Computed values

- monoclinic HfO$_{2}$ (P2$_{1}$/c), Pd on the Hf site (PdHf), net spin moment: 1 μB for charge +1, 0 μB for charge 0: HSE06 (remark: the host also self-traps holes; such energies were too low in their lab check) E$_{abs}$ for hole photoemission to the valence band from q = +1 (vertical) 1.54 eV